NiSi2 (Fm-3m), fluorite-type structure, in shear on (001) along [110], other stresses relaxed / r2SCAN (remark: past the peak, where the crystal may have given way; past the first instability in r2SCAN) / strain normal to the shear plane at 40.2% shear strain: 19.4 %
amorphous In-Ga-Zn oxide (In:Ga:Zn = 5:1:6), In atom (bonded to 6 O; 2.75 Å from the defect) at interstitial H (charge +1; as a hydroxyl; nearest metals Zn at 2.4 Å, Ga at 2.6 Å, Zn at 2.6 Å, Zn at 2.7 Å and In at 2.8 Å) / r2SCAN (remark: not checked against measurements; a learned potential made the glass; without the cell's charged background, about 0.2 eV higher per unit of positive charge; with the core hole its sign may differ) / In 1s BE shift (initial state only) vs. mean In BE of the defect-free film: 0.58 eV / ΔE_B(In 1s, initial state) with respect to the same site in the defect-free cell: 0.24 eV
bare monoclinic HfO2(-111), one impact of a neutral 25 eV Kr atom, incident along the normal, aimed at a point 0.1 Å from the highest Hf atom, on a line that passes 1.69 Å from O at the top and 0.10 Å from Hf 0.9 Å below the top, slab at 0 K, depths below the host's highest atom, negative above it / r²SCAN molecular dynamics (remark: one trajectory, not a mean) / projectile depth after 1.3 fs: -3.65 Å / projectile depth after 9.8 fs: -3.00 Å / projectile depth after 18.4 fs: -2.35 Å / projectile depth after 27 fs: -1.71 Å / projectile depth after 35.7 fs: -1.09 Å / projectile depth after 43.3 fs: -0.73 Å
α-cristobalite SiO₂(101) surface with 4.9 single silanol groups/nm², reaction O-Si(SiCl3)Cl2* + H2O → O-SiCl2(OH)* + SiHCl3 (co-reactant's ligand exchange; following O-H* + Si2Cl6 → O-Si(SiCl3)Cl2* + HCl; the grafted Si is bonded to one O of the surface; SiCl3 = trichlorosilyl), 1.63 nm² cell / transition-state theory on HSE06-D3(BJ)//r²SCAN+rVV10 with a CCSD(T) cluster correction (remark: r2SCAN+rVV10 missed its lab check on barriers; a higher saddle may lie on the way; other bonds change too) / log10 of the first-order rate constant in s⁻¹ for barrier crossing from the adsorbed state at 300 °C: -4.6 / log10 of the first-order rate constant in s⁻¹ for barrier crossing from the adsorbed state at 400 °C: -2.1
the gas-phase oxygen transfer Ir(hfac)(CO)2 + N2O → IrO(hfac)(CO)2 + N2, hfac: hexafluoroacetylacetonate / transition-state theory with Eckart tunneling on PBE0-D3(BJ)//ωB97X-D3(BJ) (remark: the same calculation in ωB97M-V missed its lab check on rates; a far lower saddle may exist) / decadic logarithm of the reaction rate constant in cm³ per molecule per second at 100 °C in the high-pressure limit: -40.7 / decadic logarithm of the reaction rate constant in cm³ per molecule per second at 200 °C in the high-pressure limit: -34.9 / decadic logarithm of the reaction rate constant in cm³ per molecule per second at 300 °C in the high-pressure limit: -31.1 / decadic logarithm of the reaction rate constant in cm³ per molecule per second at 400 °C in the high-pressure limit: -28.4
gaseous ScF3, name: scandium trifluoride / G0W0@ωB97X-D3(BJ)//ωB97X-D3(BJ) (remark: not checked against measurements) / vertical ionization energy from occupied level 1 (counted from the HOMO, degenerate levels as one): 14.5 eV / vertical ionization energy from occupied level 2 (counted from the HOMO, degenerate levels as one): 14.9 eV / vertical ionization energy from occupied level 3 (counted from the HOMO, degenerate levels as one): 15.4 eV / vertical ionization energy from occupied level 4 (counted from the HOMO, degenerate levels as one): 35.0 eV / vertical ionization energy from occupied level 5 (counted from the HOMO, degenerate levels as one): 35.8 eV
rock-salt TaC (Fm-3m), Nb on Ta's site / RPBE (remark: not checked against measurements) / trace of the relaxation volume tensor: 0.2 Å3 / strain derivative of the formation energy under tensile biaxial strain in the (001) plane: -5 meV/% / dE_f/dε (uniaxial stress ∥ [100], tensile ε > 0): -2 meV/%
SiH2SiH2 adsorbed on Sc/Si-terminated ScSi(010) (axes c < a < b) / rev-vdW-DF2 / smallest bond length between Si of the adsorbate and Sc of the surface: 2.86 Å / smallest bond length between H of the adsorbate and Sc of the surface: 2.07 Å / r_max(Si–H), adsorbate-internal bonds: 1.58 Å / internal Si-Si bond length of the adsorbate: 2.38 Å